crystal	space group	system	method	result
Pu2SOH2	P-4m2	-	PBEsol	net magnetic moment μ 1.67 μB per atom
rhombohedral silver hafnium fluoride (Ag3HfF7)	R3m	-	PET-MAD-S 1.6 (machine-learned potential)	Hill shear modulus 14.87 GPa; modulus of elasticity (Hill average) 41.16 GPa; elastic stiffness coefficient c11 75.64 GPa; elastic stiffness coefficient c12 41.80 GPa; elastic stiffness coefficient c13 53.09 GPa; elastic stiffness coefficient c33 98.98 GPa
monoclinic SiSSe	P2_1/c	-	rev-vdW-DF2	calculated electronic band gap 2.51 eV
Fe3Zn	R-3m	spins alternating (11-20) planes	r2SCAN	net magnetic moment μ 0.00 μB per atom